MS2 predicts that Be2Cu4SnGeS8 (space group C2) has an orientationally averaged effective hole mass (harmonic average) of 0.574 m_e.
r²SCAN gives AgCdHgAlTe4 (space group I-4) an orientationally averaged effective hole mass (harmonic average) of 0.258 m_e, a G_Hill of 15.60 GPa, a modulus of elasticity (Hill average) of 41.79 GPa, a mixing energy relative to AgHg2AlTe4 and AgCd2AlTe4 in the I-42m structure of 0.972 meV/atom, a Hill-averaged Poisson ratio of 0.340 and a longitudinal wave velocity of the polycrystalline aggregate of 3.264 km/s.
HSE06 predicts that NaLiBeGeSe4 (space group I-4) has an orientationally averaged effective hole mass (harmonic average) of 0.613 m_e.
r²SCAN+D3(BJ) predicts that an atomically thin sheet of ZrBrCl (space group No. 160) (1 ML) has an orientationally averaged effective hole mass (harmonic average) of 0.451 m_e.
PBEsol predicts that GaAlSTeSe (space group No. 1) has an orientationally averaged effective hole mass (harmonic average) of 0.424 m_e, a G_Hill of 18.91 GPa, a modulus of elasticity (Hill average) of 46.61 GPa, a highest zone-center phonon frequency of the computed cell of 461.0 cm-1, a mixing energy relative to GaAlSSe2 and GaAlSTe2 in the Cc structure of 7.446 meV/atom and a Hill-averaged Poisson ratio of 0.233.
r²SCAN gives titanium orthosilicate (TiSiO4) (space group No. 88) (remark: doubtful) an orientationally averaged effective hole mass (harmonic average) of 1.503 m_e.
HSE06 predicts that AlMgZnSbO6 (space group No. 146) has an orientationally averaged effective hole mass (harmonic average) of 2.058 m_e and a mixing energy relative to AlZn2SbO6 and AlMg2SbO6 in the R3 structure of 2.268 meV/atom.
rev-vdW-DF2 predicts that HfS2Br2 (space group No. 12) has an orientationally averaged effective hole mass (harmonic average) of 2.257 m_e.
SG4 predicts that ZnMoN2 (space group No. 194) (remark: doubtful: the gap is so narrow that the bands may be inverted) has an orientationally averaged effective hole mass (harmonic average) of 0.791 m_e.
PBEsol predicts that LaYScAlO6 (space group No. 146) has an orientationally averaged effective hole mass (harmonic average) of 1.796 m_e, a G_Hill of 70.90 GPa, a modulus of elasticity (Hill average) of 184.3 GPa, a C11 of 294.0 GPa, a C12 of 115.1 GPa and a C13 of 84.17 GPa.
r²SCAN+D3(BJ) gives a sheet of InGaSe2 (space group Pmma) (2 layers) an orientationally averaged effective hole mass (harmonic average) of 2.679 m_e.
r²SCAN gives RaBe2P2 (space group No. 139) an orientationally averaged effective hole mass (harmonic average) of 0.265 m_e.
r²SCAN+rVV10 gives an atomically thin sheet of titanium dichloride (TiCl2) (space group No. 160) (1 ML) an orientationally averaged effective hole mass (harmonic average) of 0.590 m_e.
r²SCAN predicts that Mg2Hg2TeSe3 (space group No. 6) (remark: doubtful) has an orientationally averaged effective hole mass (harmonic average) of 0.266 m_e.
r²SCAN predicts that BaSnPbTe3 (space group No. 12) has an orientationally averaged effective hole mass (harmonic average) of 0.311 m_e and a mixing energy relative to BaPb2Te3 and BaSn2Te3 in the P-3m1 structure of 1.379 meV/atom.
r²SCAN-L gives Zn4SeS2Te (space group No. 82) an orientationally averaged effective hole mass (harmonic average) of 0.381 m_e and a mixing energy relative to Zn4Se3Te and Zn4S3Te in the I-42m structure of -0.362 meV/atom.
HSE06 gives Sn2SiSeS3 (space group Cm) an orientationally averaged effective hole mass (harmonic average) of 0.296 m_e.
rev-vdW-DF2 gives ordered MoTe1.25S0.75 (space group No. 8) an orientationally averaged effective hole mass (harmonic average) of 2.046 m_e and a mixing energy relative to MoS2 and MoTe2 in the R3m structure of 25.78 meV/atom.
OFR2 predicts that MgB2S4 (space group No. 87) has an orientationally averaged effective hole mass (harmonic average) of 0.695 m_e.
PBEsol predicts that CsSr2O6I (space group No. 146) (remark: doubtful) has an orientationally averaged effective hole mass (harmonic average) of 4.170 m_e.
HSE06 gives K2CdGeSe3S (space group No. 8) an orientationally averaged effective hole mass (harmonic average) of 0.896 m_e and a mixing energy relative to K2CdGeSe4 and K2CdGeS4 in the I-42m structure of 2.726 meV/atom.
r²SCAN+D3(BJ) gives an atomically thin sheet of antimony selenide (Sb2Se3) (space group No. 14) (1 ML) an orientationally averaged effective hole mass (harmonic average) of 0.452 m_e.
PBEsol gives Cs2KInF4 (space group No. 8) an orientationally averaged effective hole mass (harmonic average) of 2.273 m_e, a G_Hill of 6.36 GPa, a modulus of elasticity (Hill average) of 17.11 GPa, a highest zone-center phonon frequency of the computed cell of 287.7 cm-1, a mixing energy relative to Cs3InF4 and K3InF4 in the R3m structure of 22.24 meV/atom and a Hill-averaged Poisson ratio of 0.345.
r²SCAN gives AgHg2AlS4 (space group No. 40) an orientationally averaged effective hole mass (harmonic average) of 0.351 m_e.
HSE06 predicts that Al2Ga2PAs2Sb (space group P1) has an orientationally averaged effective hole mass (harmonic average) of 0.214 m_e and a mixing energy relative to Ga4PAs2Sb and Al4PAs2Sb in the I-4 structure of 2.982 meV/atom.
TM gives GaAl2In3P3Sb3 (space group No. 25) (remark: doubtful: the gap is so narrow that the bands may be inverted) an orientationally averaged effective hole mass (harmonic average) of 0.249 m_e.
N12 predicts that Ba2Sr3Nb4O15 (space group No. 156) (remark: doubtful) has an orientationally averaged effective hole mass (harmonic average) of 1.705 m_e.
r²SCAN+D3(BJ) gives an atomically thin sheet of C3NH5Br (space group No. 2) (2 layers thick) (remark: doubtful) an orientationally averaged effective hole mass (harmonic average) of 6.753 m_e.
r²SCAN+D3(BJ) gives VSeSN3Cl2 (space group P-1) an orientationally averaged effective hole mass (harmonic average) of 2.631 m_e and a mixing energy relative to VS2N3Cl2 and VSe2N3Cl2 in the P-1 structure of -16.02 meV/atom.
LDA gives Ga2Se5 (space group C2/m) an orientationally averaged effective hole mass (harmonic average) of 0.679 m_e.
PBEsol gives Rb2CdZn2O4 (space group No. 12) (remark: doubtful) an orientationally averaged effective hole mass (harmonic average) of 1.594 m_e.
SCAN+rVV10 gives K2Ag2ZrTe4 (space group No. 21) an orientationally averaged effective hole mass (harmonic average) of 0.604 m_e.